Calculated properties

[HSE06 on r2SCAN geometries] amorphous In-Ga-Zn oxide (In:Ga:Zn = 4:1:1), In atom (neighbours O at 2.03, 2.06, 2.11, 2.18 and 2.28 Å; nearest metal Ga at 3.30 Å; 2.76 Å from the defect) at interstitial H (charge +1; as a hydroxyl; nearest metals In at 2.7 Å, Ga at 2.7 Å, In at 2.7 Å, In at 2.8 Å and In at 2.9 Å) (remark: such values missed their lab check, which had only other elements; a learned potential made the glass): ¹¹⁵In quadrupolar coupling constant C_Q = 218 MHz, EFG tensor asymmetry = 0.70
[rev-vdW-DF2] step Al(CH3CH(CH2)CH3)* → Al* + CH3CH(CH2)CH3* on the (110) face of RhAl, Al/Rh-terminated (remark: this method puts whole depositions too far uphill): reaction energy with each species adsorbed separately = 0.83 eV
[r2SCAN] interstitial H in the near-interface region of a pseudomorphic Al0.25Ga0.75N/GaN(0001) heterostructure, 0.1 Å into the Al0.25Ga0.75N from interface 2, the N face, (000-1), of GaN against Al0.25Ga0.75N, bonded to 1 Ga + 1 N at charge +1, bonded to 1 Al + 2 Ga at charge -1 (remark: one site in one model; the same calculation in HSE06 missed its lab check): effective correlation energy U (negative for negative-U behavior), charge state 0 = -1.57 eV
[CCSD(T)//PBE0-D3(BJ)] gas-phase reaction GaMe2(vinyl) → GaHMe2 + C2H2 (remark: not checked against measurements): enthalpy of activation at 298 K (one step) = 214.1 kJ/mol
[ωB97M-V//ωB97X-D3(BJ)] gaseous InMe(nPr)⁻, anion of: methyl(propyl)indium: multiplicity of the electronic ground state = 1
[r2SCAN] Rh (Fm-3m), Pt–vacancy pair, in the lowest-energy configuration along its migration path (remark: a rival form or path lies close; the same calculation in PBEsol missed its lab check): minimum principal component of the elastic dipole tensor (positive = expansive) = -6.2 eV, intermediate principal elastic dipole component (sign convention: positive = expansive) = -6.2 eV, highest principal component of the elastic dipole tensor, P_max (positive for expansion of the host) = -6.0 eV
[ωB97X-D3(BJ)] gaseous SiCl(OSiH3)2(OSiCl2(CH2CH2CH3)): permanent electric dipole moment (μ) = 1.74 D
[r2SCAN] amorphous InGaZnO4 generated with a cooling rate of 270 K/ps, O atom (bonded to 2 Ga and 1 Zn; 3.04 Å from the defect) at an O vacancy (charge 0; the missing O was bonded to 2 In and 1 Ga; nearest metals In at 1.7 Å, In at 2.1 Å, Ga at 2.4 Å, Ga at 3.1 Å and Ga at 3.4 Å) (remark: not checked against measurements; a learned potential made the glass; the structure isn't a minimum in HSE06; with the core hole its sign may differ): O 1s binding energy shift in the initial-state approximation, relative to the O mean in the pristine film = 0.04 eV, change in the atom's initial-state O 1s binding energy on introducing the defect = -0.03 eV
[RPBE//r2SCAN+rVV10] initially bare wurtzite ZnO(10-10) after substituting 2 Br for each of 3.0 O per nm², reaction O(surface) + Br2(g) → 2 Br(surface) + 1/2 O2(g), A = 1.34 nm² per surface cell (remark: not checked against measurements; a rebuilt layer, which a real surface needn't reach): average reaction energy from zero to this coverage = -0.59 eV
[a mean-field microkinetic model on rev-vdW-DF2 (worse than guessing on published processes)] thermal atomic layer deposition of Al3Ti from TiI4, followed by Al(CH3)3 and then H2, on the Al-terminated Al3Ti(110) surface, doses: 10 Pa for 2 s then 100 Pa for 10 s then 100 Pa for 10 s, with 5 s purges (remark: this model missed its lab check; saturation is unsure, as dense layers rebuild the surface; no growth of Al3Ti, with solid TiC favoured; that may be false, as this functional puts deposition too far uphill): net growth per cycle of aluminum at a deposition temperature of 100 °C = 0.00 atoms/nm², net growth per cycle of titanium at a deposition temperature of 100 °C = 0.00 atoms/nm², net growth per cycle of aluminum at a deposition temperature of 200 °C = -0.035 atoms/nm², net growth per cycle of titanium at a deposition temperature of 200 °C = -0.011 atoms/nm²
[harmonic transition-state theory on rev-vdW-DF2] reaction Ir(EtCp)(cod)* → Ir(cyclo[CCH2CH2CHCHCH2CH2CH])(EtCp)* + H* on Ir(111), cod: 1,5-cyclooctadiene (remark: this method missed its lab check on barriers): log10(k_1/s⁻¹), forward step, T = 200 °C = 9.6, log10(k_1/s⁻¹), forward step, T = 300 °C = 10.2, log10(k_1/s⁻¹), forward step, T = 400 °C = 10.6, lg(k_rev/s⁻¹) at 300 °C, site-normalised, unit coverages = -12.4, log10 γ at 300 °C, γ = reaction probability per gas-surface collision = 0.0
[PBEsol (partly with r2SCAN force constants) + T-matrix and Boltzmann transport] zinc-blende GaP, N replacing P, neutral charge state, defect density 1×10²⁰ cm⁻³ (remark: the same calculation in r2SCAN missed its lab check): κ_ph at T = 200 K = 108 W m⁻¹ K⁻¹, κ_ph at T = 400 K = 51.3 W m⁻¹ K⁻¹, κ_ph at T = 600 K = 32.3 W m⁻¹ K⁻¹
[r2SCAN with HSE06 band edges] β-Si3N4, Au replacing Si (remark: such peaks were too low in GaN): photoluminescence peak energy for radiative recombination of a conduction-band electron with the defect in charge state -1 = 2.53 eV
[rev-vdW-DF2] the reaction AlCpI* → AlI* + (Cp)* on Al-terminated Al3Ta(110): breaking Al-C bond distance at the TS = 2.60 Å, rigid-slab imaginary frequency at the first-order saddle point, given as a positive number = 78 1/cm, Bader charge on the adsorbate in the transition state (net) = -0.70 e, ΔZPE‡ (forward) = -0.03 eV
[PBEsol] Mo at the coincidence interface of Ru(0001) with Al-terminated α-Al2O3(0001), one solute per 0.76 nm² of interface, lattice-matched at 3:1 surface cells with a 30° twist, mismatch strain of -1.6% and -1.6% taken up by Al2O3 (remark: not checked against measurements; an idealized interface, with no sites tried inside the Al2O3; the cell's two interfaces act on each other across the thin layer): E_seg at the most favorable segregation site, relative to a substitutional site in bulk Ru (negative if bound) = -0.34 eV
[LDA] Al0.67Sc0.33N:Si with compensating cation vacancies, layered hexagonal with the layers fixed flat, cation-site fractions 12.5% Si and 4.17% vacant, unstressed, disorder represented by a single Al24Sc16Si6N48 quasirandom cell (remark: not checked against measurements): relative energy (wurtzite phase = 0) = 77.5 meV per formula unit
[rev-vdW-DF2//r2SCAN+rVV10] clean TiN(100) surface, reaction [C2H5O]* + Ru(PhEt)(Et-chd) → [C2H5O]Ru(PhEt)* + Et-chd (Ru(PhEt)(Et-chd) = (1-ethyl-1,4-cyclohexadiene)(ethylbenzene)ruthenium) at a full inhibitor layer of ethanol (bound by EtOH → C2H5O* + ½ H2; 6.7 per nm²), slab cell with a surface area of 1.78 nm² (remark: not checked against measurements; from a constrained structure, not a true saddle; its electronic state is in doubt): E_TS − E_IS, with the adsorbed state as initial state (IS) = 6.14 eV
[r2SCAN+rVV10] clean α-Al2O3(0001) surface, etch step F2(g) → F (on 1 Al) + F (on 1 O) (F2 breaking its F-F bond), 1.37 nm² slab model (remark: not checked against measurements): energy of the product state with respect to the non-interacting reactants = -3.24 eV
[r2SCAN+rVV10] HfO2 + 3.12 at.% Te (cation basis), orthorhombic Pbca, antipolar, unstressed, disorder represented by a single Hf31TeO64 quasirandom cell: average volume per cation = 33.06 Å^3
[PBE0-D3(BJ)//ωB97X-D3(BJ)] gas-phase dissociative ionization e⁻ + W(iPr)F5 → W(iPr)F4⁺ + F + 2 e⁻ (remark: not checked against measurements): 0 K thermochemical limit for the reaction = 12.15 eV
[HSE06] monoclinic HfO2, Se replacing O, on O bonded to 3 Hf at 2.08 Å on average, magnetization 0 μB per cell at charge +2 and 1 μB per cell at charge +1 (remark: it has rearranged away from the named sites; one charge is never the lowest (negative U); such energies were too low in their lab check): E_em^vert (e⁻ capture, initial q = +2) = 1.05 eV, E_abs for electron photoemission to the conduction band from q = +1 (vertical) = 5.09 eV
[r2SCAN] amorphous In-Ga-Zn oxide (In:Ga:Zn = 3:1:2), interstitial H (charge 0; as H on metal; nearest metals Zn at 1.7 Å, Zn at 1.9 Å, Zn at 2.7 Å, In at 3.0 Å and Zn at 3.1 Å) (remark: not checked against measurements; a learned potential made the glass; the structure isn't a minimum in HSE06; this form is never the stable one in HSE06): rms width of the whole ESR spectrum from In, Ga and H hyperfine coupling = 17.1 mT, root-mean-square width of the entire electron spin resonance spectrum arising from indium, gallium and hydrogen hyperfine interactions (neglecting the nucleus that broadens it most) = 8.5 mT, spin participation ratio (as a fraction of a cell of about 170 atoms) = 0.041
[r2SCAN+rVV10] α-cristobalite SiO2(101) with 4.9 single silanols per nm², band of the bend of CH bonded to two C and Hf (the 5th highest in wavenumber of 5 such; 2 modes per cell) at the reacting site after the step O-H* + Hf(MeCp)2Me(OMe) → O-Hf(MeCp)2(OMe)* + CH4, 1.6 nm² cell (remark: such values missed their lab check in r2SCAN+rVV10; the product may have lower forms): intensity-weighted band center in the harmonic approximation = 809 1/cm, vibrational wavenumber in the harmonic approximation with hydrogen exchanged for deuterium = 624 1/cm
[r2SCAN+rVV10] perovskite SrTiO3 with 2 Nb for Ti and 1 Sr vacancy in 4 formula units, lowest arrangement found, stress-free, space group C2 (remark: not checked against measurements): effective number of nearest neighbors around Ti = 5.8, maximum displacement of titanium atoms from their ideal sites = 0.11 Å, ⟨Nb–X⟩ bond length = 1.969 Å, shortest bond distance involving niobium = 1.892 Å, effective number of nearest neighbors around Nb = 5.7, maximum displacement of niobium atoms from their ideal sites = 0.13 Å